{"formula": "lanthanum cobalt oxide La3Co2O9", "sg": "Cc", "xc": "r2SCAN+U", "d_NN(Co–O) [Å]": 1.71, "d_NN(La–O) [Å]": 2.57}
{"formula": "potassium barium protactinium selenide KBa2PaSe5", "sg": "Immm", "xc": "r2SCAN+rVV10", "d_NN(Pa–Se) [Å]": 2.69, "d_NN(Ba–Se) [Å]": 3.19, "d_NN(K–Se) [Å]": 3.90}
{"formula": "Y-Re-Al compound Y2Re3Al", "sg": "P63/mmc", "xc": "r2SCAN", "first-neighbor distance r(Re–Re) [Å]": 2.61, "d_NN(Re–Al) [Å]": 2.76, "d_NN(Y–Re) [Å]": 3.14}
{"formula": "HfCoPt2", "sg": "I4/mmm", "xc": "r2SCAN", "d_NN(Hf–Co) [Å]": 2.79, "first-neighbor distance r(Pt–Pt) [Å]": 2.79}
{"formula": "C10H15LiO2S", "sg": "P-1", "xc": "r2SCAN+rVV10", "d_NN(H–C) [Å]": 1.08, "first-neighbor distance r(C–C) [Å]": 1.37, "d_NN(C–O) [Å]": 1.42, "d_NN(C–S) [Å]": 1.72, "d_NN(Li–O) [Å]": 1.93}
{"formula": "Sr-Ni-Sn compound Sr2Ni3Sn2", "sg": "Pmma", "xc": "r2SCAN", "d_NN(Ni–Sn) [Å]": 2.48, "d_NN(Sr–Ni) [Å]": 2.88, "d_NN(Sr–Sn) [Å]": 3.36}
{"formula": "lanthanum manganese nitride LaMnN3", "sg": "P-1", "xc": "r2SCAN", "first-neighbor distance r(N–N) [Å]": 1.26, "d_NN(Mn–N) [Å]": 1.79, "d_NN(La–N) [Å]": 2.48}
{"formula": "strontium platinum fluoride SrPtF6", "sg": "R-3m", "xc": "r2SCAN", "d_NN(Pt–F) [Å]": 1.94, "d_NN(Sr–F) [Å]": 2.69}
{"formula": "Ba-Sr-Au-Ga compound BaSrAuGa", "sg": "Amm2", "xc": "r2SCAN", "d_NN(Au–Ga) [Å]": 2.61, "d_NN(Sr–Au) [Å]": 3.28, "d_NN(Ba–Ga) [Å]": 3.36}
{"formula": "cesium gold neptunium telluride CsAuNpTe3", "sg": "Cmcm", "xc": "r2SCAN+rVV10", "d_NN(Au–Te) [Å]": 2.74, "d_NN(Np–Te) [Å]": 3.04, "d_NN(Cs–Te) [Å]": 3.81}
{"formula": "hafnium copper silicide Hf2CuSi2", "sg": "C2/m", "xc": "r2SCAN", "d_NN(Cu–Si) [Å]": 2.31, "d_NN(Hf–Si) [Å]": 2.71}
{"formula": "Mg-Pd-Ga compound Mg3Pd2Ga4", "sg": "C2/m", "xc": "r2SCAN", "d_NN(Pd–Ga) [Å]": 2.60, "d_NN(Mg–Pd) [Å]": 2.65}
{"formula": "O13P4W", "sg": "P-1", "xc": "r2SCAN+rVV10", "d_NN(P–O) [Å]": 1.44, "d_NN(W–O) [Å]": 1.88}
{"formula": "Sr-In-Ga compound SrIn5Ga2", "sg": "Immm", "xc": "r2SCAN", "d_NN(In–Ga) [Å]": 2.68, "d_NN(Sr–Ga) [Å]": 3.28}
{"formula": "RbTlCdCl6", "sg": "P312", "xc": "r2SCAN+rVV10", "d_NN(Tl–Cl) [Å]": 2.61, "d_NN(Cd–Cl) [Å]": 2.63, "d_NN(Rb–Cl) [Å]": 3.23}
{"formula": "manganese chromium telluride MnCrTe3", "sg": "R-3", "xc": "r2SCAN+rVV10", "d_NN(Cr–Te) [Å]": 2.73, "d_NN(Mn–Te) [Å]": 2.76}